Computed values

Ni2GeSi (space group Pmc21), (010) surface, 17.2 Å film by DFT (PBE) -> work function φ 4.35 eV
monoclinic TaW(010) slab (space group P2/m, monoclinic), 11.3 Å thick film by r2SCAN meta-GGA -> work function φ 4.84 eV